DFT results

at 0 K, r2SCAN+rVV10 gives LiAlCl₄ (lithium aluminium chloride) (Pc) a largest clamped Pockels coefficient r of 0.43 pm/V, a clamped n³r in the best direction of 1.7 pm/V and a largest clamped n³r over the permittivity along the field of 0.41 pm/V.
at 0 K, r2SCAN+rVV10 predicts that AuAlGeSe₄ (I4̄) has a largest clamped Pockels coefficient r of 4.85 pm/V, a largest clamped n³r of 123.4 pm/V and a clamped n³r over the permittivity along the field in the best direction of 10.29 pm/V.
at 0 K, r2SCAN predicts that Zn₂In(BO₃)I₂ (R3) has a largest clamped Pockels coefficient r of 16.21 pm/V, a clamped n³r in the best direction of 112.6 pm/V and a largest clamped n³r over the permittivity along the field of 13.33 pm/V.
at 0 K, r2SCAN+rVV10 gives Na2TlAs5S9 (P1) a largest clamped Pockels coefficient r of 7.18 pm/V, a largest clamped n³r of 135.8 pm/V and a clamped n³r over the permittivity along the field in the best direction of 12.54 pm/V.
at 0 K, r2SCAN+rVV10 gives YBiAl₂Se₆ (yttrium bismuth aluminum selenide) (Pm) a largest clamped Pockels coefficient r of 5.97 pm/V, a clamped n³r in the best direction of 100.4 pm/V and a largest clamped n³r over the permittivity along the field of 5.97 pm/V.
at 0 K, r2SCAN+rVV10 gives CsNa₂NbS₄ (cesium sodium niobium sulfide) (I4̄2m) a largest clamped Pockels coefficient r of 4.62 pm/V, a largest clamped n³r of 33.3 pm/V and a clamped n³r over the permittivity along the field in the best direction of 4.03 pm/V.
at 0 K, r2SCAN gives KSr(CO3)F (P-6m2) a largest clamped Pockels coefficient r of 4.88 pm/V, a largest clamped n³r over the permittivity along the field of 1.34 pm/V and a clamped n³r in the best direction of 17.7 pm/V.
at 0 K, r2SCAN gives Cd₆Ti₆O₁₇(TeO₃) (P1) a largest clamped Pockels coefficient r of 5.18 pm/V, a clamped n³r over the permittivity along the field in the best direction of 2.86 pm/V and a largest clamped n³r of 65.8 pm/V.